{"compound": "SiO2 on Si0.75Ge0.25(001) pseudomorphic to Si", "system": "Si dangling bond (backed by two Si and one Ge, a centre of the Pb family) near the interface, 0.9 Å into the Si0.75Ge0.25 from interface 1, total charge 0, reaction: Si-H + HCl → Si-Cl + H2", "method": "HISS + transition-state theory with a kT/h prefactor", "remark": "one path at one site in one model; not checked against measurements", "base-10 logarithm of the zero-point-corrected forward rate in s⁻¹ at 125 °C": 0.1, "base-10 logarithm of the zero-point-corrected forward rate in s⁻¹ at 400 °C": 5.5, "base-10 logarithm of the reverse rate constant (s⁻¹) including zero-point energy at 125 °C": -10.4, "base-10 logarithm of the reverse rate constant (s⁻¹) including zero-point energy at 400 °C": -0.6}
{"compound": "•Si≡O_3 centre near the Si(001)/SiO2 interface (model 4)", "system": "3.3 Å into the amorphous SiO2 from interface 1, total charge 0, reaction: Si• + H2 → Si-H + H", "method": "HISS + transition-state theory with a kT/h prefactor", "remark": "one path at one site in one model; the same calculation in HSE06 missed its lab check", "base-10 logarithm of the zero-point-corrected forward rate in s⁻¹ at 125 °C": 7.7, "base-10 logarithm of the zero-point-corrected forward rate in s⁻¹ at 400 °C": 10.0}
{"compound": "V_O defect in the interface region of a-SiO2 on a-InGaZnO4", "system": "0.8 Å into the amorphous InGaZnO4 from interface 1, total charge +2, reaction: among the atoms of H in the O vacancy + H on a nearby anion, a step that breaks In-O, Zn-O, Zn-O, O-H and Si-H and forms Ga-O, In-O, Zn-O, O-H and Si-H", "method": "r²SCAN + transition-state theory with a kT/h prefactor", "remark": "one path at one site in one model; a more direct path may be much lower; more than one step, with one saddle converged; the reactants have a lower arrangement; not checked against measurements", "base-10 logarithm of the zero-point-corrected forward rate in s⁻¹ at 125 °C": 10.0, "base-10 logarithm of the zero-point-corrected forward rate in s⁻¹ at 400 °C": 11.4}
{"compound": "regular O atom near the a-HfO2/a-In3GaZn2O8 interface", "system": "1.1 Å into the amorphous HfO2 from interface 1, total charge +1, reaction: O-H → H on another O, sought towards the channel's middle", "method": "HSE06 + transition-state theory with a kT/h prefactor", "remark": "one path at one site in one model; not checked against measurements", "base-10 logarithm of the zero-point-corrected forward rate in s⁻¹ at 125 °C": 0.4, "base-10 logarithm of the zero-point-corrected forward rate in s⁻¹ at 400 °C": 5.8, "base-10 logarithm of the reverse rate constant (s⁻¹) including zero-point energy at 125 °C": 8.6, "base-10 logarithm of the reverse rate constant (s⁻¹) including zero-point energy at 400 °C": 10.6}
{"compound": "a C dangling bond (backed by three Si) near the interface of SiO2 on the polar faces of 4H-SiC", "system": "0.8 Å into the 4H-SiC from interface 2, the C face, (000-1), of 4H-SiC against SiO2, total charge -1, reaction: C-H + H in a bond of the channel → bare C + H2", "method": "HISS + transition-state theory with a kT/h prefactor", "remark": "one path at one site in one model; the same calculation in HSE06 missed its lab check", "base-10 logarithm of the zero-point-corrected forward rate in s⁻¹ at 125 °C": 0.2, "base-10 logarithm of the zero-point-corrected forward rate in s⁻¹ at 400 °C": 5.6, "base-10 logarithm of the reverse rate constant (s⁻¹) including zero-point energy at 125 °C": 0.6, "base-10 logarithm of the reverse rate constant (s⁻¹) including zero-point energy at 400 °C": 5.8}
{"compound": "V_O defect in the interface region of a-Al2O3 on a-In3GaZn2O8", "system": "5.1 Å into the amorphous Al2O3 from interface 2, total charge +2, reaction: H in the O vacancy + H on a nearby anion → the vacancy + H2", "method": "HSE06 + transition-state theory with a kT/h prefactor", "remark": "one path at one site in one model; the H2 is bound to the site; an end point may not be fully relaxed; not checked against measurements", "base-10 logarithm of the zero-point-corrected forward rate in s⁻¹ at 125 °C": 1.7, "base-10 logarithm of the zero-point-corrected forward rate in s⁻¹ at 400 °C": 6.5}
{"compound": "N DB with three Ga back bonds near the Al2O3/(0001) GaN interface", "system": "1.1 Å into the GaN from interface 2, the N face, (000-1), of GaN against Al2O3, total charge 0, reaction: N-H + H′2 → N-H′ + HH′", "method": "RPBE + transition-state theory with a kT/h prefactor", "remark": "one path at one site in one model; not checked against measurements", "base-10 logarithm of the zero-point-corrected forward rate in s⁻¹ at 125 °C": -6.8, "base-10 logarithm of the zero-point-corrected forward rate in s⁻¹ at 400 °C": 1.5, "base-10 logarithm of the reverse rate constant (s⁻¹) including zero-point energy at 125 °C": -6.8, "base-10 logarithm of the reverse rate constant (s⁻¹) including zero-point energy at 400 °C": 1.5}
{"compound": "O vacancy near the interface of La-doped HfO2/SiO2 on Si(001)", "system": "0.2 Å into the amorphous HfO2 from interface 2, the first interface of SiO2 with HfO2, total charge +1, reaction: H in the O vacancy → the vacancy + H on a nearby anion", "method": "HISS + transition-state theory with a kT/h prefactor", "remark": "one path at one site in one model; not checked against measurements", "base-10 logarithm of the zero-point-corrected forward rate in s⁻¹ at 125 °C": -10.5, "base-10 logarithm of the zero-point-corrected forward rate in s⁻¹ at 400 °C": -0.7}
{"compound": "regular Hf-O bond near the a-HfO2/a-InGa3Zn2O8 interface", "system": "3.0 Å into the amorphous HfO2 from interface 1, total charge 0, reaction: Hf-O + H2 → Hf-H + H-O", "method": "HSE06 + transition-state theory with a kT/h prefactor", "remark": "one path at one site in one model; the reactants have a lower arrangement; not checked against measurements", "base-10 logarithm of the zero-point-corrected forward rate in s⁻¹ at 125 °C": 8.8, "base-10 logarithm of the zero-point-corrected forward rate in s⁻¹ at 400 °C": 10.7}
{"compound": "regular In-O bond near the a-HfO2/a-In2O3 interface", "system": "0.5 Å into the amorphous In2O3 from interface 1, total charge 0, reaction: among the atoms of In-O + H2, a step that breaks In-O, In-O, In-O, In-O, In-O, In-O and H-H and forms In-O, In-O, In-O, In-H, In-H, In-O, In-O, In-O and O-H", "method": "RPBE + transition-state theory with a kT/h prefactor", "remark": "one path at one site in one model; a more direct path may be much lower; not checked against measurements", "base-10 logarithm of the zero-point-corrected forward rate in s⁻¹ at 125 °C": 2.0, "base-10 logarithm of the zero-point-corrected forward rate in s⁻¹ at 400 °C": 6.7, "base-10 logarithm of the reverse rate constant (s⁻¹) including zero-point energy at 125 °C": -1.4, "base-10 logarithm of the reverse rate constant (s⁻¹) including zero-point energy at 400 °C": 4.7}
{"compound": "vacant O site near the boundary between HfO2/SiO2 and a Si0.75Ge0.25(001) layer constrained to the in-plane Si lattice constant", "system": "0.3 Å into the Si0.75Ge0.25 from interface 1, the upper (001) face of Si0.75Ge0.25 against SiO2, total charge 0, reaction: among the atoms of Si-Si + HCl, a step that breaks Si-Si and O-H and forms Si-H and Si-H", "method": "r²SCAN+rVV10 + transition-state theory with a kT/h prefactor", "remark": "one path at one site in one model; a more direct path may be much lower; not checked against measurements", "base-10 logarithm of the zero-point-corrected forward rate in s⁻¹ at 125 °C": -8.4, "base-10 logarithm of the zero-point-corrected forward rate in s⁻¹ at 400 °C": 0.5}
{"compound": "an O vacancy near the interface of amorphous HfO2 on amorphous Al2O3", "system": "0.1 Å into the amorphous Al2O3 from interface 1, total charge +1, reaction: H in the O vacancy → the vacancy + H on a nearby anion", "method": "HISS + transition-state theory with a kT/h prefactor", "remark": "one path at one site in one model; not checked against measurements", "base-10 logarithm of the zero-point-corrected forward rate in s⁻¹ at 125 °C": -15.3, "base-10 logarithm of the zero-point-corrected forward rate in s⁻¹ at 400 °C": -3.5}